Hg2MgZnSe4 (space group Aem2); DFT-PBEsol; ΔE$_{f}$: -0.56 eV/atom
Cs$_{2}$Sb$_{2}$Se$_{3}$Te (space group P1); DFT (LDA) (remark: doubtful: it includes the strain energy of another functional's geometry); ΔE$_{f}$: -0.64 eV/atom